DFT results

Q: What does rev-vdW-DF2 give for WOBr2/W(110) (remark: some starts fell apart, so it may be short-lived)?
A: The zero-point energy change on adsorption is 0.02 eV, the net Bader charge on the adsorbate is -1.41 e, the work function change on adsorption (one adsorbate per 1.14 nm²) is -0.21 eV and the highest harmonic wavenumber of the adsorbate is 480 cm-1.

Q: What does rev-vdW-DF2 give for CO/CoSi2(111) (Si-terminated)?
A: The zero-point energy change on adsorption is 0.08 eV, the net Bader charge on the adsorbate is -0.30 e, the work function change on adsorption (one adsorbate per 1.12 nm²) is 0.10 eV and the highest harmonic wavenumber of the adsorbate is 1951 cm-1.

Task: estimate the rev-vdW-DF2 result for Al(N(CH3)2)2Cp adsorbed on Al-terminated γ-TiAl(110).
Answer: zero-point energy change on adsorption 0.08 eV, net Bader charge on the adsorbate -1.13 e, work function change on adsorption (one adsorbate per 1.83 nm²) -0.58 eV and highest harmonic wavenumber of the adsorbate 3161 cm-1

Task: estimate the rev-vdW-DF2 result for CH2CCH2 adsorbed on Al/Rh-terminated RhAl(110).
Answer: zero-point energy change on adsorption 0.07 eV, net Bader charge on the adsorbate -0.86 e, work function change on adsorption (one adsorbate per 1.01 nm²) -0.26 eV and highest harmonic wavenumber of the adsorbate 3028 cm-1

Task: estimate the rev-vdW-DF2 result for the CH2CH2CH2CH2CHCH ring adsorbed on the silicon-terminated (10-11) face of hexagonal MoSi2.
Answer: zero-point energy change on adsorption 0.04 eV, net Bader charge on the adsorbate -1.13 e, work function change on adsorption (one adsorbate per 1.07 nm²) -0.68 eV and highest harmonic wavenumber of the adsorbate 2969 cm-1

Q: What does rev-vdW-DF2 give for surface-bound Al(N(CH3)2)Cl2 on Al3Ti (110), Al-terminated?
A: The zero-point energy change on adsorption is 0.02 eV, the net Bader charge on the adsorbate is -1.12 e, the work function change on adsorption (one adsorbate per 1.4 nm²) is 0.10 eV and the highest harmonic wavenumber of the adsorbate is 3005 cm-1.

Task: estimate the rev-vdW-DF2 result for Ni(acac)2 adsorbed on Ni/Si-terminated NiSi(111) (acac: acetylacetonate) (remark: an adsorbed state has a lower form, perhaps behind a barrier).
Answer: zero-point energy change on adsorption -0.02 eV, net Bader charge on the adsorbate -1.59 e, work function change on adsorption (one adsorbate per 1.54 nm²) -1.04 eV and highest harmonic wavenumber of the adsorbate 3115 cm-1

Task: estimate the rev-vdW-DF2 result for Ti(CH3)Cl3 on Si-terminated C54-TiSi2(111) (remark: some starts fell apart, so it may be short-lived).
Answer: zero-point energy change on adsorption 0.06 eV, net Bader charge on the adsorbate -0.90 e, work function change on adsorption (one adsorbate per 1.36 nm²) 0.26 eV and highest harmonic wavenumber of the adsorbate 3028 cm-1

Q: What does rev-vdW-DF2 give for H2/Rh(211)?
A: The zero-point energy change on adsorption is 0.07 eV, the net Bader charge on the adsorbate is -0.01 e, the work function change on adsorption (one adsorbate per 1.07 nm²) is -0.12 eV and the highest harmonic wavenumber of the adsorbate is 2377 cm-1.

Task: estimate the rev-vdW-DF2 result for adsorbed Al(N(CH3)2)3 on the aluminum-terminated (110) surface of Al3Ta.
Answer: zero-point energy change on adsorption 0.04 eV, net Bader charge on the adsorbate -0.80 e, work function change on adsorption (one adsorbate per 1.86 nm²) -0.45 eV and highest harmonic wavenumber of the adsorbate 3004 cm-1

Task: estimate the rev-vdW-DF2 result for MoI3 on Mo/N-terminated β-Mo2N(001) (remark: some starts fell apart, so it may be short-lived).
Answer: zero-point energy change on adsorption 0.02 eV, net Bader charge on the adsorbate -0.73 e, work function change on adsorption (one adsorbate per 1.08 nm²) 0.20 eV and highest harmonic wavenumber of the adsorbate 279 cm-1

Q: What does rev-vdW-DF2 give for cyclo[CH(SiCl3)CHCHCHCH] adsorbate on the Si-terminated (110) surface of Mo3Si?
A: The zero-point energy change on adsorption is -0.01 eV, the net Bader charge on the adsorbate is -0.71 e, the work function change on adsorption (one adsorbate per 1.35 nm²) is 0.15 eV and the highest harmonic wavenumber of the adsorbate is 3103 cm-1.

Task: estimate the rev-vdW-DF2 result for CH3CH2CH3 adsorbed on Mo(110).
Answer: zero-point energy change on adsorption -0.03 eV, net Bader charge on the adsorbate -0.06 e, work function change on adsorption (one adsorbate per 1.12 nm²) -0.45 eV and highest harmonic wavenumber of the adsorbate 3002 cm-1

Q: What does rev-vdW-DF2 give for Ru(10-15) with adsorbed cyclo-C(CH2CH3)CH2CH2CH2CH?
A: The zero-point energy change on adsorption is -0.07 eV, the net Bader charge on the adsorbate is -0.21 e, the work function change on adsorption (one adsorbate per 1.35 nm²) is -0.78 eV and the highest harmonic wavenumber of the adsorbate is 3017 cm-1.

Task: estimate the rev-vdW-DF2 result for CH3CH(CH3)CH3 adsorbed on Al/Sc-terminated Al3Sc(111).
Answer: zero-point energy change on adsorption -0.01 eV, net Bader charge on the adsorbate -0.07 e, work function change on adsorption (one adsorbate per 1.16 nm²) -0.23 eV and highest harmonic wavenumber of the adsorbate 2996 cm-1

Task: estimate the rev-vdW-DF2 result for Al(CH3)2Cp adsorbed on Al/Co-terminated CoAl(110) (remark: some starts fell apart, so it may be short-lived).
Answer: zero-point energy change on adsorption -0.06 eV, net Bader charge on the adsorbate -0.84 e, work function change on adsorption (one adsorbate per 0.91 nm²) -1.05 eV and highest harmonic wavenumber of the adsorbate 3043 cm-1